Simulation summary

| crystal | symmetry | case | functional | result | observed |
|---|---|---|---|---|---|
| FeNiPt2 | I4/mmm | - | r²SCAN with spin-orbit coupling in second variation | μ_orb of the most magnetic atom (r2SCAN) 0.072 μ_B | - |
| Eu2RhIr | Fm-3m | - | r2SCAN meta-GGA | density ρ 11.79 g/cc; formation energy with respect to competing phases 163 meV/atom; cohesive energy of the solid 4.55 eV per atom; density of states at the Fermi energy 1.54 per eV per atom | - |
| MgTiN2 | R-3m | - | r²SCANh | formation energy per atom -1.59 eV per atom | - |
| H3AsO4 | P1 | no spin | r²SCAN+rVV10 | formation energy per atom -1.14 eV per atom | H3AsO4 (phase not stated): formation enthalpy -900 kJ/mol (298 K) |
| Li2WSe4 | I-42m | - | r2SCAN meta-GGA | density ρ 4.30 g/cc; formation energy with respect to competing phases 111 meV/atom; cohesive energy of the solid 3.80 eV per atom | - |
| Rb3AuO3 | C2/m | - | DFT (PBE) | V/N 22.2 Å³/atom | - |
| EuBeSiS4 | I222 | - | r²SCAN+rVV10 | formation energy per atom -1.41 eV per atom | - |
| manganese(II) tungstate (MnWO4) | I41/a | - | r²SCAN+U | density ρ 7.25 g/cc; formation energy with respect to competing phases 78 meV/atom | MnWO4 (monoclinic, P2/c): density 7.135 g/cm³ |
| K2PtS2 | Immm | - | HSE06 hybrid DFT | total magnetic moment per atom 0.00 μ_B/atom | - |
| Mn2TlSbTe | I4mm | - | HSE06 hybrid DFT | formation energy per atom -0.42 eV per atom | - |
| LaY2GaO6 | P21 | - | r2SCAN meta-GGA | density ρ 6.16 g/cc; formation energy with respect to competing phases 102 meV/atom; cohesive energy of the solid 6.53 eV per atom | - |
| Ti2TaB6 | R-3m | - | DFT (PBE) | density ρ 7.18 g/cc; formation energy with respect to competing phases -17 meV/atom; cohesive energy of the solid 7.21 eV per atom; density of states at the Fermi energy 0.23 per eV per atom | - |
| ordered Rb0.5Li0.5AlSe2 | Cc | - | HSEsol | calculated direct band gap 3.83 eV; density ρ 3.59 g/cc | - |
| LiIrO3 | C2/m | - | r2SCAN meta-GGA | highest magnetic moment on any atom 0.77 μ_B; magnetic polarization J 0.00 T; lowest energy among non-FM spin configurations, referenced to FM -11 meV per magnetic atom | - |
| SrH3BO4 | Cc | - | r²SCAN+rVV10 | V/N 8.7 Å³/atom | - |
| Mn2GaO4 | Cm | - | r2SCAN meta-GGA | density ρ 5.32 g/cc; formation energy with respect to competing phases 64 meV/atom; cohesive energy of the solid 4.97 eV per atom | - |